Compound & Symmetry & Theory & Remark & Net magnetic moment [μB/atom] \\
\hline
tetragonal Zn$_{26}$AuO$_{27}$ & No. 139 & r2SCANh & the magnetic order is undecided & 0.0 \\
orthorhombic AlCrTi$_{2}$Ta$_{2}$O$_{12}$ & No. 65 & DFT-HSE06 & - & 0.0 \\
trigonal Pt$_{2}$Cu$_{3}$Bi$_{2}$Sb$_{4}$ & No. 164 & r2SCAN+D4 & - & 0.0 \\
hexagonal Y$_{4}$GaTe$_{3}$ & No. 194 & DFT-r2SCAN & - & 0.0 \\